DFT results

1. N1 P5 Sr9 (Cm): DFT (PBEsol) m_e* 0.26 m₀
2. Al2 Nb1 Ni1 (Pmmn): hybrid DFT (HSE06) (remark: doubtful: it includes the strain energy of another functional's geometry) formation energy -0.4 eV/atom
3. O6 Pb1 Ru1 Te1 (P312), +2% biaxial strain in the (0001) plane, other dimensions held: DFT (r2SCAN) net magnetic moment μ 0.2 Bohr magnetons per atom
4. Ag1 Cs2 I1 (R3m): MACE-MPA-0 (machine-learned potential) (remark: without LO-TO splitting) highest Γ-point phonon frequency 62 cm^-1
5. B1 W2 (I4/mcm), +4.5% uniaxial strain along [100]: hybrid DFT (HSE06) N(E) within ~0.2 eV of E_F 0.413 states/eV per atom, E_strain 32.27 meV per atom, stress along the uniaxial loading direction (positive for tension) 17.84 GPa
6. ordered InSb0.75P0.25 (Cm), +1% uniaxial strain along [001]: SevenNet-l3i5 (machine-learned potential) (remark: without LO-TO splitting) highest Γ-point phonon frequency 281 cm^-1
7. Ga2 Se2 Te1 (I41md), -1.5% biaxial strain in the (110) plane: DFT (PBEsol) softest optical mode frequency at q = 0 (negative if unstable) 38.42 cm^-1
8. As1 K1 Li2 (R-3m): hybrid DFT (HSE06) formation energy -0.7 eV/atom
9. Bi1 O4 Sb1 (Cm): DFT (LDA) m_e* 1.21 m₀
10. Pb3 S4 Sr1 (Cmmm): DFT (PBEsol) softest optical mode frequency at q = 0 (negative if unstable) 43.86 cm^-1
11. SiGe (R-3m): DFT (r2SCAN) softest optical mode frequency at q = 0 (negative if unstable) 60.29 cm^-1
12. Mg3 O8 Ti2 Zn1 (R-3m): DFT (r2SCAN) cell volume per atom 11 A^3/atom